| formula | space group | case | theory | remark | result |
|---|---|---|---|---|---|
| SrMgAuGe2 | I-4m2 | - | DFT (r2SCAN) | - | field gradient Vzz (Au) -5.63 ×10²¹ V/m²; field gradient's asymmetry (Au) 0.00; quadrupole coupling size (Au) 74.5 MHz; highest NQR line (Au) 37.3 MHz |
| Cu2MgSiS4 | Pmn21 | neutral Si vacancy, Si-rich | DFT (r2SCAN) | ends as Cu on Si's site beside a vacancy of Cu | defect formation energy 3.67 eV |
| HgIn$_4$As$_4$Se | R3m | - | r2SCAN+rVV10 | - | rms displacement at 298 K (Hg, c) 0.150 Å; rms displacement at 298 K (Hg, perpendicular to c) 0.203 Å; rms displacement at 298 K (In, c) 0.123 Å; rms displacement at 298 K (In, perpendicular to c) 0.120 Å; rms displacement at 298 K (As, c) 0.117 Å; rms displacement at 298 K (As, perpendicular to c) 0.113 Å |
| RbMn$_4$S$_8$ | R$\bar{3}$m | - | hybrid DFT (HSE06) | - | theoretical band gap 0.23 eV |
| AcPtSnO$_6$ | P$\bar{3}$1c | - | hybrid DFT (HSE06) | - | theoretical band gap 0.76 eV |
| gadolinium tantalate | Cmc2$_1$ | - | r2SCAN+SOC | - | orbital moments (spins along a, Gd) 0.016 μB; orbital moments (spins along c, Gd) 0.016 μB |
| Cu$_2$CdSiS$_4$ | I$\bar{4}$2m | free holes | HSE06+SOC | - | highest power factor over relaxation time (300 K) 24 ×10¹⁰ W/(m K² s); highest power factor over relaxation time (600 K) 68 ×10¹⁰ W/(m K² s); highest power factor over relaxation time (900 K) 95 ×10¹⁰ W/(m K² s) |
| rutile (titanium dioxide) | - | silicon-for-oxygen substitution, growth conditions giving the lowest defect formation energy | r2SCAN with HSE06 band edges | further charges may be stable | formation energy with Fermi level at valence band top (charge +4) -8.96 eV; formation energy with Fermi level at valence band top (charge +3) -5.74 eV |
| LaAu$_2$Zn$_3$ | P6/mmm | 197Au Mössbauer parameters | DFT (r2SCAN) | - | quadrupole splitting (Au) -1.81 mm/s; field gradient Vzz (Au) -17.0 ×10²¹ V/m²; field gradient's asymmetry (Au) 0.00 |
| SrAuZnGa2 | I-4m2 | 197Au Mössbauer spectrum | DFT (r2SCAN) | - | quadrupole splitting (Au) -0.14 mm/s; field gradient Vzz (Au) -1.29 ×10²¹ V/m²; field gradient's asymmetry (Au) 0.00 |
| AuAg2Te3 | Immm | - | DFT (r2SCAN) | - | field gradient's asymmetry (Ag) 0.13; field gradient Vzz (Au) 4.33 ×10²¹ V/m²; field gradient's asymmetry (Au) 0.25; quadrupole coupling size (Au) 57.2 MHz; highest NQR line (Au) 28.9 MHz |
| CsNpOsO6 | Imma | - | DFT (r2SCAN) | - | field gradient's asymmetry (Cs) 0.63; field gradient Vzz (Os) -17.4 ×10²¹ V/m²; field gradient's asymmetry (Os) 0.17 |
| LiBaBO3 | P21/c | at 300 K | DFT (r2SCAN) | - | four phonon percent of heat carrying phonons scattering 10; tunnelling percent of conductivity 15 |
| Pd$_5$AuBi | P4/mmm | - | DFT (r2SCAN) | - | field gradient Vzz (Au) 0.39 ×10²¹ V/m²; field gradient's asymmetry (Au) 0.00; quadrupole coupling size (Au) 5.20 MHz; highest NQR line (Au) 2.60 MHz |
| barium dodecahydro-closo-dodecaborate | P31c | T = 300 K | DFT (r2SCAN) | - | four phonon percent of heat carrying phonons scattering 7; tunnelling percent of conductivity 5 |
| HfIrPt | Cmcm | 193Ir Mössbauer parameters | DFT (r2SCAN) | - | quadrupole splitting (Ir) 3.57 mm/s; field gradient Vzz (Ir) 20.3 ×10²¹ V/m²; field gradient's asymmetry (Ir) 0.96 |
| CaZn2Sb2 | P-3m1 | interstitial H | DD-RSH-CAM | further charges may be stable | transition level above valence band (+1/-1) 0.10 eV; transition level below conduction band (+1/-1) 0.48 eV |
| CaCoIrP$_2$ | I$\bar{4}$m2 | - | r2SCAN+SOC | - | orbital moments (spins along c, Co) 0.025 μB; orbital moments (spins along [1 −1 0], Co) 0.013 μB |
| HfCuSiAs | P4/nmm | - | r2SCAN+SOC | The undoped crystal's own electrons and holes change the coefficient by 10 μV/K or more up to 10²¹ per cm³ at 300 K, up to 10²¹ at 600 K and up to 10²¹ at 900 K, and the second set's often at heavier doping and lower temperature too. Those values, of which some even have their sign reversed, hang on the overlap, and on giving electrons and holes the same relaxation time. r2SCAN can close a real gap | undoped Seebeck coefficient with scattering by density of states (300 K) 4 μV/K; undoped Seebeck coefficient with scattering by density of states (600 K) 5 μV/K; undoped Seebeck coefficient with scattering by density of states (900 K) 4 μV/K |
| LaNiPt2 | R-3m | - | r2SCAN+SOC | - | orbital moments (spins along c, Pt) 0.016 μB |
| orthorhombic tin tungstate | - | - | HSE06+SOC | - | undoped Seebeck coefficient (900 K) -340 μV/K |
| YAgAu$_2$Zn$_2$ | P$\bar{3}$m1 | - | DFT (r2SCAN) | - | quadrupole coupling size (Au) 247 MHz; highest NQR line (Au) 123 MHz |
| Li$_3$GdP$_2$ | P$\bar{3}$m1 | - | r2SCAN+SOC | - | orbital moments (spins along c, Gd) 0.014 μB; orbital moments (spins along a, Gd) 0.013 μB |
| AgCuSb$_2$Se$_4$ | C2 | - | r2SCAN+rVV10 | - | rms displacement at 298 K (Ag, a) 0.153 Å; rms displacement at 298 K (Ag, b) 0.210 Å; rms displacement at 298 K (Ag, c) 0.130 Å; rms displacement at 298 K (Cu, a) 0.130 Å; rms displacement at 298 K (Cu, b) 0.163 Å; rms displacement at 298 K (Cu, c) 0.139 Å |